substitutional Nb at a top-layer Co site of the Co/Si-terminated CoSi2(110) surface / rev-vdW-DF2 / Nb height above the topmost atoms of the clean surface: 0.31 Å / off-center displacement of Nb: 0.66 Å / shortest d(Nb–Si): 2.52 Å / Bader net atomic charge Q(Nb): 0.74 e / maximum host-atom displacement Δr_max: 1.00 Å
Nb in place of one Rh atom 0.5 Å below the Si-terminated MnP-type RhSi(011) surface, axes b < a < c / rev-vdW-DF2 / Nb height above the topmost atoms of the clean surface: -0.09 Å / off-center displacement of Nb: 0.45 Å / shortest d(Nb–Si): 2.49 Å / shortest d(Nb–Rh): 2.78 Å / Bader net atomic charge Q(Nb): 0.87 e / maximum host-atom displacement Δr_max: 0.19 Å